DFT results

Crystal	Symmetry	System	Functional	Result
Zr4NiGa	P4/mcc	at 6 GPa	DFT (r2SCAN)	a 6.531 Å; length of lattice vector c 5.208 Å; mass density 7.375 g/cm³; avg. NN distance rNN 2.687 Å; smallest first-neighbour distance of nickel 2.604 Å; longest Ni bond length in the first coordination shell 2.728 Å
Y3AlO6	R3	at 6 GPa	DFT (PBEsol)	a 5.480 Å; length of lattice vector c 13.83 Å; mass density 5.397 g/cm³; avg. NN distance rNN 2.003 Å; smallest first-neighbour distance of aluminum 1.910 Å; longest Al bond length in the first coordination shell 1.948 Å